DFT results

Ca₂LuSbO₆ [#148] / r²SCAN / electron density of states mass: 0.43 m_e / effective density of conduction states at 300 K: 7e+18 per cm³ / distance to the next conduction band: 1.54 eV / hole mass: 2.0 m_e / hole density of states mass: 4.4 m_e / effective density of valence states at 300 K: 2.3e+20 per cm³
FeVF₆ [#148] / r2SCAN+U / electron density of states mass: 2.0 m_e / effective density of conduction states at 300 K: 7.1e+19 per cm³ / distance to the next conduction band of its spin: 0.24 eV / distance to the conduction bottom of the other spin: 1.89 eV / hole mass: 7.7 m_e / hole density of states mass: 16 m_e
Sn(NH₂)₂F₂ [#12] / r2SCAN+rVV10 / electron density of states mass: 0.43 m_e / effective density of conduction states at 300 K: 7e+18 per cm³ / distance to the next conduction band: 2.81 eV / hole mass: 1.1 m_e / hole density of states mass: 4.7 m_e / effective density of valence states at 300 K: 2.6e+20 per cm³
BaSrZn₂F₈ [#82] / r²SCAN / electron density of states mass: 0.56 m_e / effective density of conduction states at 300 K: 1.1e+19 per cm³ / distance to the next conduction band: 2.69 eV / hole mass: 5.9 m_e / hole density of states mass: 4.6 m_e / effective density of valence states at 300 K: 2.5e+20 per cm³
NiSc₂SnO₆ [#146] / r2SCAN+U / electron density of states mass: 0.54 m_e / effective density of conduction states at 300 K: 9.8e+18 per cm³ / distance to the next conduction band of its spin: 0.46 eV / hole mass: 9.5 m_e / hole density of states mass: 18 m_e / effective density of valence states at 300 K: 1.9e+21 per cm³
KCaLaH₆ [#174] / r²SCAN / electron density of states mass: 4.3 m_e / effective density of conduction states at 300 K: 2.2e+20 per cm³ / distance to the next conduction band: 0.20 eV / hole mass: 1.7 m_e / hole density of states mass: 3.6 m_e / effective density of valence states at 300 K: 1.7e+20 per cm³
CaCuP₂O₇ [#2] / r²SCAN / electron density of states mass: 19 m_e / effective density of conduction states at 300 K: 2.1e+21 per cm³ / distance to the next conduction band of its spin: 0.00 eV / hole mass: 36 m_e / hole density of states mass: 13 m_e / effective density of valence states at 300 K: 1.2e+21 per cm³
Cs₂MnVSe₄ [#70] / r2SCAN+rVV10 / electron density of states mass: 4.6 m_e / effective density of conduction states at 300 K: 2.5e+20 per cm³ / distance to the next conduction band of its spin: 0.00 eV / hole mass: 3.6 m_e / hole density of states mass: 5.3 m_e / effective density of valence states at 300 K: 3.1e+20 per cm³
La₂NiSiI₂ [#156] / r2SCAN+rVV10 / electron density of states mass: 16 m_e / effective density of conduction states at 300 K: 1.6e+21 per cm³ / distance to the next conduction band: 0.15 eV / hole mass: 0.89 m_e / hole density of states mass: 2.4 m_e / effective density of valence states at 300 K: 9.2e+19 per cm³
CaCrP₄O₁₂ [#15] / r2SCAN+U / electron density of states mass: 14 m_e / effective density of conduction states at 300 K: 1.3e+21 per cm³ / distance to the next conduction band of its spin: 0.00 eV / distance to the conduction bottom of the other spin: 1.04 eV / hole mass: 10 m_e / hole density of states mass: 6.1 m_e
Ba₄H₄ICl₃ [#99] / r2SCAN+rVV10 / electron density of states mass: 0.75 m_e / effective density of conduction states at 300 K: 1.6e+19 per cm³ / distance to the next conduction band: 0.51 eV / hole mass: 2.1 m_e / hole density of states mass: 2.9 m_e / effective density of valence states at 300 K: 1.3e+20 per cm³
RbLa₃F₁₀ [#225] / r²SCAN / electron density of states mass: 3.0 m_e / effective density of conduction states at 300 K: 1.3e+20 per cm³ / distance to the next conduction band: 0.22 eV / hole mass: 6.3 m_e / hole density of states mass: 11 m_e / effective density of valence states at 300 K: 9.7e+20 per cm³
LiBaNiF₆ [#9] / r2SCAN+U / electron density of states mass: 15 m_e / effective density of conduction states at 300 K: 1.5e+21 per cm³ / distance to the next conduction band of its spin: 0.00 eV / distance to the conduction bottom of the other spin: 1.51 eV / hole mass: 13 m_e / hole density of states mass: 8.0 m_e
C₁₁H₁₆ClN₃O₆S₂ [#2] / r2SCAN+rVV10 / electron density of states mass: 13 m_e / effective density of conduction states at 300 K: 1.2e+21 per cm³ / distance to the next conduction band: 0.01 eV / hole mass: 19 m_e / hole density of states mass: 12 m_e / effective density of valence states at 300 K: 1e+21 per cm³
In3GaN4 [Cm] / r²SCAN / electron density of states mass: 0.054 m_e / effective density of conduction states at 300 K: 3.2e+17 per cm³ / distance to the next conduction band: 2.94 eV / hole mass: 1.1 m_e / hole density of states mass: 1.4 m_e / effective density of valence states at 300 K: 4e+19 per cm³
LuCuS₂ [#62] / r²SCAN / electron density of states mass: 1.6 m_e / effective density of conduction states at 300 K: 5.2e+19 per cm³ / distance to the next conduction band: 0.00 eV / hole mass: 1.1 m_e / hole density of states mass: 1.1 m_e / effective density of valence states at 300 K: 3e+19 per cm³